crystal  system  theory  remark  energy relative to the bulk monoclinic (P21/c) phase and free H2O at 0 K [meV per cation]
freestanding (-101)-oriented monoclinic HfO2 (P21/c) thin film with a thickness of 8 cation layers  surface loading of 5 H2O for every 35 Å² of each face  r²SCAN on r²SCAN+rVV10 geometries  not checked against measurements  -229.7
freestanding (-111)-oriented monoclinic ZrO2 (P21/c) thin film with a thickness of 3 cation layers  surface loading of 4 H2O for every 44 Å² of each face  PBEsol on r²SCAN+rVV10 geometries  not checked against measurements  -224.9
freestanding (-111)-oriented monoclinic Hf0.5Zr0.5O2 (P21/c) thin film with a thickness of 3 cation layers  alternating Hf and Zr planes, 4 H2O adsorbed per 44 Å² cell on each surface  r²SCAN+rVV10  not checked against measurements  -182.3